{"compound": "bare Si₀.₅Ge₀.₅(100) slab whose surface dimers are buckled with p(2×2) periodicity", "system": "reaction Si2H6 → SiH3* + SiH3*, lateral cell area 1.22 nm², under 10 Pa of gas", "method": "transition-state theory on rev-vdW-DF2//r2SCAN+rVV10", "remark": "this method missed its lab check on sticking probabilities; a lower path may exist; one random arrangement of the alloy; with estimated vibrations", "log10 of the rate constant of the reaction from the adsorbed state in s⁻¹ (250 °C)": 4.5}
{"compound": "an interstitial O2 molecule in amorphous In-Ga oxide (In:Ga = 1:5)", "system": "charge -2, as a peroxide ion, with O bonded to Ga at 2.13 Å, In at 2.16 Å, and O bonded to Ga at 1.90 Å, Ga at 1.97 Å", "method": "r2SCAN meta-GGA", "remark": "a learned potential made the glass", "O-O bond length [Å]": 1.444, "highest harmonic wavenumber of the defect's atoms, with the host held [cm-1]": 948, "mean Bader charge of that O [e]": -0.71}
{"compound": "α-Al₂O₃ (0001), clean surface", "system": "ligand transfer O* + CCl4 → O-CCl3* + Cl*, which hands Cl to a top Al atom (originally bonded to 3 O), A = 1.37 nm² per surface cell", "method": "HSE06-D3(BJ)//r2SCAN+rVV10", "remark": "not checked against measurements", "adsorption energy before reaction (negative if bound) [eV]": -0.84}
{"compound": "gas-phase reaction Al(N(CH3)2)2(MeCp) → Al(N(CH3)2)(CH3N)(MeCp) + CH3", "method": "a collision-limit estimate on ωB97M(2)//PBE0-D3(BJ) with Lindemann falloff", "remark": "not checked against measurements", "log10 of an upper bound on the rate constant in s⁻¹ (300 °C, in 100 Pa of N2)": -12.6}
{"compound": "Cu(111) (clean surface)", "system": "ordered monolayer of the phosphonic acid C12H27O3P (R-PO(OH)2 → RPO3H* + ½ H2, R = dodecyl), 5.21 molecules/nm², 2 per cell", "method": "rev-vdW-DF2", "remark": "not checked against measurements", "reaction energy per molecule (from the uncoated surface and the gas, negative if favourable) [eV]": -2.23, "reaction energy per area (from the uncoated surface and the gas, negative if favourable) [eV/nm²]": -11.6, "work function of the uncoated surface [eV]": 5.07}
{"compound": "a-InGaZnO₄", "system": "O atom (bonded to 2 In and 1 Ga; to 1 In, 1 Ga and 1 Zn without the defect; 2.58 Å from the defect) at interstitial H (charge -1; as H on metal; nearest metals In at 1.9 Å, Ga at 2.0 Å, Zn at 2.6 Å, Ga at 3.1 Å and Zn at 3.4 Å)", "method": "r2SCAN meta-GGA", "remark": "not checked against measurements; a learned potential made the glass; usually not the lowest form at this charge; without the cell's charged background, about 0.2 eV higher per unit of positive charge; with the core hole its sign may differ", "initial-state O 1s binding-energy shift (relative to its element's mean in the defect-free film) [eV]": -0.25, "initial-state O 1s binding-energy shift (relative to the same atom without the defect) [eV]": -0.43}
{"compound": "Nb,N-codoped polar orthorhombic ZrO₂ (Pca2₁) with Nb on 12.5% of cation sites and N on 6.25% of anion sites", "system": "zero stress, one Zr₂₈Nb₄O₆₀N₄ SQS supercell, coherent switching, oxygen moving across the cation planes, Pbcm pathway", "method": "DFT-LDA", "remark": "not checked against measurements", "switching barrier [meV per formula unit]": 118.2, "energy of the reversed state relative to the start, with the dopants left in place [meV per formula unit]": 4.6, "spontaneous polarization (half the charge switched along c) [μC/cm²]": 65.5}
{"compound": "organosilicate glass (SiCOH) in porous form (methyl:Si = 2:3, cell formula Si₂₇C₁₈O₄₅H₅₄)", "system": "reaction Si-O + HBr → Si-Br + H-O of one molecule with one Si-O bond, scission of a representative 1.61 Å bond, with 4 O around the attacked silicon and 2 Si subtending 143° at the leaving oxygen", "method": "transition-state theory on r2SCAN+rVV10", "remark": "not checked against measurements; the glass is a bond-switching model; the highest of 2 saddles; no tunnelling or back reaction", "log10 of the prefactor in s⁻¹ (including the zero-point term, 25 °C)": 10.9, "log10 of the rate constant in s⁻¹ (once the molecule is beside the bond, 400 °C)": -0.6, "log10 of the rate per bond in s⁻¹ (in equilibrium with the gas at 1 bar, 400 °C)": -4.8, "log10 of the prefactor in s⁻¹ (including the zero-point term, 400 °C)": 11.7, "log10 of the rate constant in s⁻¹ (once the molecule is beside the bond, 900 °C)": 4.9, "log10 of the rate per bond in s⁻¹ (in equilibrium with the gas at 1 bar, 900 °C)": -0.2}
{"compound": "aqueous cleavage of the Ge-Si bond of Ge(OSiH3)3-SiH3 (a cluster model of SiGe under its native oxide) by water", "system": "adduct-free direct route in pure H₂O, 3 explicit waters in addition to the reactants", "method": "PBE0-D3(BJ)/SMD//B3LYP-D4", "remark": "this method missed its lab check; the change with temperature is unreliable; ωB97M-V's barriers for Ge and SiGe are far above those from measured etch rates", "log10 of the Eyring rate per bond in s⁻¹ (80 °C, in pure water)": -14.1, "log10 of the Eyring rate per bond in s⁻¹ (160 °C, in pure water)": -10.6}
{"compound": "rutile SnO2", "space_group": "P42/mnm", "system": "N migration by the vacancy mechanism, path: the lowest for long-range travel along one line, on O's site, paired with a vacancy of O, charge +1", "method": "r2SCAN meta-GGA", "remark": "not checked against measurements", "migration barrier [eV]": 1.99}
{"compound": "amorphous In-Zn-O with In:Zn = 1:1", "system": "In atom (bonded to 5 O; 3.18 Å from the defect) at an O vacancy holding two H (charge +2; as one H on metal and a hydroxyl; the missing O was bonded to 2 In and 1 Zn; nearest metals Zn at 1.9 Å, In at 2.0 Å, In at 2.3 Å, In at 3.2 Å and In at 3.4 Å)", "method": "r2SCAN meta-GGA", "remark": "such values missed their lab check, which had only other elements; a learned potential made the glass", "quadrupole coupling C_Q of ¹¹⁵In [MHz]": 253, "field-gradient asymmetry η": 0.79}
{"compound": "a-In–Ga–Zn–O with cation ratio In:Ga:Zn = 2:2:1", "system": "O atom (bonded to 3 In and 1 Zn; 3.62 Å from the defect) at interstitial H (charge +1; as a hydroxyl; nearest metals Ga at 2.5 Å, In at 2.7 Å, Ga at 2.8 Å, Zn at 2.8 Å and In at 2.9 Å)", "method": "r2SCAN meta-GGA", "remark": "not checked against measurements; a learned potential made the glass; without the cell's charged background, about 0.2 eV higher per unit of positive charge; with the core hole its sign may differ", "initial-state O 1s binding-energy shift (relative to its element's mean in the defect-free film) [eV]": 0.30, "initial-state O 1s binding-energy shift (relative to the same atom without the defect) [eV]": 0.16}
{"compound": "Br adsorbed on Si(100)-(2×1):Cl, one Cl per dimer atom", "system": "0.85/nm² coverage", "method": "HSE06-D3//r2SCAN+rVV10", "remark": "not checked against measurements; a bond of the surface opens", "adsorption energy (negative if bound) [eV]": -1.02, "adsorption energy (against half a free Br2 molecule) [eV]": 0.13}
{"compound": "amorphous SiO₂ with 4.1×10¹⁴ OH/cm²", "system": "reaction C8H11O2Si* + H2 → C8H12O2Si + H* at a full inhibitor layer of trimethoxy(phenyl)silane (bound by SiPh(OMe)3 + H* → SiC8H11O2* + CH4O; 2.1 per nm²), slab cell with a surface area of 1.45 nm²", "method": "ωB97M-V//r2SCAN+rVV10", "remark": "r2SCAN+rVV10 missed its lab check on layers' densities and losses; one patch of a glass that a learned potential made; the slab has a lower form", "activation barrier (from the adsorbed state) [eV]": 2.73, "transition-state energy (relative to the separated reactants) [eV]": 2.68, "reaction energy (from the separated reactants to the adsorbed products) [eV]": 1.16, "reaction energy (from the separated reactants to the separated products) [eV]": 2.01, "desorption energy of the gaseous product [eV]": 0.85}
{"compound": "transition state of the gas-phase reaction HfCp2Cl2 + cyclo[NHSiH2NHSiH2] → Hf(cyclo[NSiH2NHSiH2])Cp2Cl + HCl", "system": "singlet path; second reactant: a molecular model of a silazane ring of two Si; surface modeled: silicon nitride", "method": "ωB97X-D3(BJ)", "magnitude of the imaginary frequency [cm-1]": 501, "total Hirshfeld charge on the first reactant's atoms [e]": 0.06}
{"compound": "the reaction RuCl4* + Al* → RuCl3* + AlCl* on Al-terminated RuAl(100)", "method": "harmonic transition-state theory on r2SCAN+rVV10//rev-vdW-DF2", "remark": "the same calculation in rev-vdW-DF2 missed its lab check on barriers; the saddle is only one stage's, and another may be higher; DFT didn't follow the whole path", "log10 of the forward rate constant in s⁻¹ (200 °C, per site at unit coverages)": 7.1, "log10 of the forward rate constant in s⁻¹ (300 °C, per site at unit coverages)": 8.1, "log10 of the forward rate constant in s⁻¹ (400 °C, per site at unit coverages)": 8.7}
{"compound": "gaseous GeMe(OH)3", "system": "name: trihydroxy(methyl)germane", "method": "binary-encounter-Bethe (BEB) theory on Hartree-Fock orbitals with an ωB97M-V threshold", "remark": "not checked against measurements", "electron-impact ionization rate coefficient (Maxwellian electrons, kT = 2 eV) [m³/s]": 9e-17, "electron-impact ionization rate coefficient (Maxwellian electrons, kT = 3 eV) [m³/s]": 1e-15, "electron-impact ionization rate coefficient (Maxwellian electrons, kT = 5 eV) [m³/s]": 8.9e-15, "electron-impact ionization rate coefficient (Maxwellian electrons, kT = 10 eV) [m³/s]": 5.8e-14}
{"compound": "C", "space_group": "Fd3̄m, cubic", "system": "Ni substitutional, most stable geometry for each charge state", "method": "DD-r2SCAN", "lowest principal value of the elastic dipole (positive if it expands the crystal) (charge +1, Fermi level at the valence band top) [eV]": 17.1, "middle principal value of the elastic dipole (positive if it expands the crystal) (charge +1, Fermi level at the valence band top) [eV]": 17.3, "highest principal value of the elastic dipole (positive if it expands the crystal) (charge +1, Fermi level at the valence band top) [eV]": 32.7}
{"compound": "free-standing (100) slab of antipolar orthorhombic (Pbca) HfO₂ with 6 cation layers", "system": "2 adsorbed H₂O per face per 26 Å² surface unit cell, indices based on a 10.0 × 5.2 × 5.0 Å unit cell", "method": "r2SCAN+rVV10", "remark": "this method missed its lab check", "surface energy (mean of both faces, relative to the crystal and free H2O at 0 K) [J/m²]": -0.09, "energy change from the bare film (per H2O taken up, negative if favorable) [eV]": -2.016}
{"compound": "interstitial C at the asymmetric 48.9° grain boundary (1 -4 0)/(-10 -2 7) (Σ51) in bcc Mo", "system": "site ranked 1 of 123 from the most stable by a learned potential, 0.81 solute atoms per nm²", "method": "r2SCAN + Landauer transport", "remark": "this method missed its lab check on pure metals' clean boundaries", "specific resistance added to the clean boundary's [fΩ m²]": -0.026, "specific resistance [fΩ m²]": 0.993, "mean electron reflection probability (incident from the (1 -4 0) grain) [%]": 55.7, "mean electron reflection probability (incident from the (-10 -2 7) grain) [%]": 53.5, "Landauer conductance per area [×10¹⁵ S/m²]": 0.5503}
{"compound": "gaseous Fe(allyl)", "system": "name: (allyl)iron", "method": "ωB97M-V//ωB97X-D3(BJ)", "remark": "a ground state's spin is unsure", "change in the anion's energy on relaxing from the neutral's geometry [eV]": -0.04}
{"compound": "intact Si–O bond close to the interface between amorphous SiO₂ and the amorphous InGaZnO₄ beneath it (model 2)", "system": "2.1 Å into the amorphous SiO2 from interface 1, total charge 0, reaction: Si-O + HCl → Si-Cl + H-O", "method": "RPBE + transition-state theory with a kT/h prefactor", "remark": "one path at one site in one model; may include a change elsewhere in the stack; not checked against measurements", "log10 of the zero-point-corrected forward rate per second (at 125 °C)": -3.9, "log10 of the zero-point-corrected forward rate per second (at 400 °C)": 3.2, "log10 of the zero-point-corrected reverse rate per second (at 125 °C)": 7.9, "log10 of the zero-point-corrected reverse rate per second (at 400 °C)": 10.2}
{"compound": "NiAl", "space_group": "Pm3̄m, cubic", "system": "vacancy-mediated Zn diffusion, substitutional on the Ni site, paired with V_Ni", "method": "RPBE on r2SCAN geometries", "remark": "not checked against measurements; an upper bound; activation energies built on it missed their lab check", "migration barrier (in all three dimensions) [eV]": 2.47, "top of the highest hop in which the guest moves (above the lowest guest-vacancy pair) [eV]": 1.20}
{"compound": "bare C54-TiSi2(001)", "system": "tricarbonyl(trimethylenemethane)ruthenium adsorbed on a full inhibitor layer of bis(dimethylamino)dimethylsilane (bound by SiMe2(NMe2)2 → SiC4H12N* + C2H6N*; 1.3 per nm²), less one molecule per cell,, 1.57 nm² cell", "method": "r2SCAN+rVV10", "remark": "not checked against measurements; the slab has a lower form", "molecular adsorption energy (negative if bound) [eV]": -2.14}